| crystal | space group | case | functional | remark | result |
|---|---|---|---|---|---|
| Zr3Ti2Zn | - | slab model of the (110) surface, with a thickness of about 9 Å | HSE12s | - | work function 3.95 eV |
| Ru2Si | C2/m | - | r²SCAN | - | lattice constant a 10.11 Å; lattice constant b 2.833 Å; lattice constant c 5.632 Å |
| Ti4Ag3AuZn8 | I4/mmm | - | MACE-MPA-0 (machine-learned potential) | - | shear modulus (Hill average) 42.22 GPa; Young's modulus (Hill average) 111.6 GPa; highest zone-centre vibration of the computed cell 209.3 cm⁻¹; Poisson's ratio (Hill average) 0.322; longitudinal speed of sound in a polycrystal 4.505 km/s; transverse speed of sound in a polycrystal 2.309 km/s |
| CuSn2 | Pnma | - | r2SCAN+SOC | doubtful: it includes the strain energy of another functional's geometry | energy of formation 0.12 eV/atom |
| In2Al3As5 | Cm | (010) surface, 6.2 Å film | HISS | - | electron affinity 4.61 eV |
| ordered HfS0.2Se1.8 | P3m1 | neutral vacancy on the selenium sublattice (site 3 of 9), vs. pure elements, 45 atoms/cell | r2SCAN+D3(BJ) | - | defect formation energy 4.14 eV |
| Cs2LiFeCl6 | - | slab model of the (110) surface, with a thickness of about 14 Å | LDA | not the ground state | net moment 0.50 μB/atom |
| scheelite-type LuVO4(101) slab | - | thickness t = 4.5 Å | r2SCAN+rVV10 | - | electron affinity 3.57 eV |